DFT results

When Heusler MnCo2Si (110) (Fm-3m) (7.8 Å film) is calculated with LDA (remark: doubtful), the density of states within about 0.2 eV of the Fermi level is 0.712 states/eV per atom and the spin polarisation near the Fermi level is 24.99 %.

When Zn substituting for Pt in Ir2PtCu2Al3 (Cmm2) (1 in 4) is calculated with PBE, the lattice constant a is 5.387 Å, the lattice constant b is 7.601 Å, the lattice constant c is 5.432 Å, the mean distance from the doped site to its 12 nearest neighbours is 2.702 Å and the change in volume per atom is -0.048 %.

We ran PBE on TiAl4 (100) (C2/m) (3.6 Å film) and found that its density of states within about 0.2 eV of the Fermi level is 1.053 states/eV per atom.

We ran PBE+D3(BJ) on a two-dimensional (2D) nanosheet of HfSTe (P3m1) (3 layers) and found that its cleavage energy is 0.49 J/m2.

As measured, GeBi2Te4 (trigonal, R-3m) has a density of 7.512 g/cm³ (X-ray density). When GeBi2Te4 (R3m) is calculated with rev-vdW-DF2, the lattice constant a is 4.354 Å, the lattice constant c is 41.66 Å, the density is 7.290 g/cm³, the mean distance to the nearest neighbour is 3.041 Å and the mean spacing of the layers is 13.89 Å.

We ran r2SCAN+D3(BJ) on ordered ZrS0.5SeTe0.5 (P3m1) and found that its density of states within about 0.4 eV of the Fermi level is 0.330 states/eV per atom.

We ran r²SCAN on a two-dimensional (2D) nanosheet of BiBr3 and found that its lattice constant a is 7.263 Å, its mean distance to the nearest neighbour is 2.884 Å, its height between the outermost atoms is 3.328 Å and its mean distance from Br to its 2 nearest neighbours is 2.884 Å.

When rhombohedral In2O3 (0001) (9.8 Å film) is calculated with PBE, the surface energy is 1.04 J/m2.

When Hf4Sn2SiGeO16 (P-4m2) is calculated with HSE06@PBE, the theoretical band gap is 4.79 eV.

We ran LDA on a neutral Ge-on-Se antisite (site 7 of 7) in GeBi3SbSe7 (P3m1) (36-atom cell, from the pure elements) (remark: doubtful: it includes the strain energy of another functional's geometry) and found that its formation energy is 2.05 eV.

We ran LDA on Li3PSe4 (I-42m) and found that its static dielectric constant is 8.0.

We ran PBE on TaCo2Al (110) (P4/mmm) (9.8 Å film) (remark: doubtful: it includes the strain energy of another functional's geometry) and found that its surface energy is 2.48 J/m2.

When a substitutional lead impurity at the gallium site (PbGa) in GaAlO3 (R3c) (1 in 8) is calculated with revPBE, the net spin moment of the cell is 0.926 μB and the largest spin moment on one atom is 0.216 μB.

We ran r²SCAN on ordered Na0.5Li0.5AlO2 (C2/m) (remark: doubtful) and found that its hole mass (harmonic mean over directions) is 2.422 m_e.

We ran SevenNet-l3i5 (machine-learned potential) on CoPtNi (Imm2) and found that its volume is 12.5 Å³/atom.

When ordered Zr3Co2Ge0.5Si2.5 (Cm) is calculated with MACE-MPA-0 (machine-learned potential), the formation energy is -0.85 eV/atom.